{"compound": "YOI", "space_group": "P4/nmm, #129", "method": "HSE06@PBE", "calculated band gap [eV]": 4.5}
{"compound": "In5GaSe6", "space_group": "Cm", "system": "sheet, 1 layer", "method": "HSE06@PBE", "remark": "doubtful", "electron affinity [eV]": 4.1}
{"compound": "TiSnO4", "space_group": "Cmmm, #65", "method": "hybrid DFT (HSE06)", "calculated smallest valence-to-conduction band gap at the same k-point [eV]": 3.200}
{"compound": "W3TaS7Se", "space_group": "P3m1, #156", "method": "PBE+D3(BJ)", "a [Å]": 3.206, "unit-cell edge length c [Å]": 24.25}